formula	symmetry	system	functional	remark	result
molybdenum triselenide	Pnma	-	rVV10	without LO-TO splitting	highest zone-center phonon frequency 348 cm⁻¹
Zn₃CdO₈ (zinc cadmium oxide)	R-3	-	GGA-PBEsol	-	mean electronic relative permittivity 4.344; long-wavelength refractive index (mean over directions) 2.084; birefringence (extraordinary less ordinary index) -0.045
InGaAl₂N₄ (indium gallium aluminum nitride)	P-42m	under 2.5 GPa	GGA-PBEsol	-	lowest optical phonon at the zone centre (negative if imaginary) 152.6 cm⁻¹; mean lattice thermal conductivity at 300 K 90.63 W/(m K); lattice thermal conductivity across the c axis at 300 K 98.36 W/(m K); lattice thermal conductivity along the c axis at 300 K 75.16 W/(m K); mean lattice thermal conductivity at 300 K with a single isotope of each element 92.70 W/(m K)
YScIn2N4	I-4m2	-	MS0	-	mean electron effective mass 0.19 electron masses